First-principles data

Task: estimate the HSE06+D3(BJ)//r2SCAN+rVV10 result for Mg_4 on Si(100)-(2×1) fully terminated by H at one H per dimer atom (most stable configuration found, no reaction with the surface) (remark: the same calculation in r2SCAN+rVV10 missed its lab check; the intact adatom is only metastable; rests on an intact structure that is metastable against reacting with the surface; the program warned about an electronic state).
Answer: binding energy per atom against isolated adatoms (positive if bound) 0.25 eV